First-principles data

At the SevenNet-l3i5 (machine-learned potential) level, K2PdF3I (space group Amm2, no. 38) (remark: without LO-TO splitting) shows a maximum zone-center phonon frequency (no LO-TO splitting) of 401 1/cm.